Mo((CH3)3CN)2(N(CH3)2)2 adsorbed on Mo(110) was studied in detailed balance with unit sticking on optB88-vdW//rev-vdW-DF2 (remark: the same calculation in rev-vdW-DF2 missed its lab check on binding energies), where its log10 of the thermal desorption rate constant k_des in s⁻¹ at 200 °C equals -26.6, its log10 of the thermal desorption rate constant k_des in s⁻¹ at 300 °C equals -17.8 and its log10 of the thermal desorption rate constant k_des in s⁻¹ at 400 °C equals -11.7.